| compound | space group | system | theory | remark | maximum atomic magnetic moment [Bohr magnetons] | minimum local magnetic moment (negative if antiparallel to the largest) [Bohr magnetons] | net magnetic moment per 6-atom cell (sum of atomic moments) [Bohr magnetons] |
|---|---|---|---|---|---|---|---|
| Os | P6_3/mmc | suspended 0.48 nm diameter [10-10]-oriented nanowire, 6 atoms per period | r2SCAN meta-GGA | magnetic here, unlike the bulk, perhaps spuriously | 1.07 | 0.30 | 4.88 |